Simulation summary

With DFT-r2SCAN, we obtain for Al_Ga at the As core of the 30° Shockley partial dislocation in GaAs [F-43m] (Burgers vector 1/6⟨112⟩, line along ⟨110⟩, glide plane (111), core structure: glide set, with its core atoms paired along the line, one defect per 16.0 Å of line) (remark: this method missed its lab check in Si; only the best place tried, as it's hardly bound or is repelled) an Eb to the dislocation (q = 0, Eb > 0 attractive) of 0.02 eV.
Calculations on substitutional Mo on the Si site at the Si-core 30° Shockley partial in the basal plane of SiC [P63mc] (4H polytype, Burgers vector 1/3⟨1-100⟩, line along ⟨11-20⟩, glide plane (0001), core structure: glide set, with its core atoms paired along the line, one defect per 12.3 Å of line) with DFT-r2SCAN (remark: this method missed its lab check in Si) yield an Eb to the dislocation (q = 0, Eb > 0 attractive) of 0.72 eV and an Eb to the dislocation (q = +1, Eb > 0 attractive) of 0.82 eV.
Calculations on Hf_i at the 30° Shockley partial in Si [Fd-3m] (Burgers vector 1/6⟨112⟩, line along ⟨110⟩, glide plane (111), core structure: glide set, with its core atoms paired along the line, one defect per 15.4 Å of line) with HSE06 on r2SCAN geometries (remark: the same calculation in r2SCAN missed its lab check) yield an Eb to the dislocation (q = +1, Eb > 0 attractive) of 0.59 eV, an Eb to the dislocation (q = +2, Eb > 0 attractive) of 0.73 eV and an Eb to the dislocation (q = 0, Eb > 0 attractive) of 0.85 eV.